{"formula": "orthorhombic CuAlSeTe", "sg": "I212121", "xc": "r2SCAN meta-GGA", "volume [Å³/atom]": 24}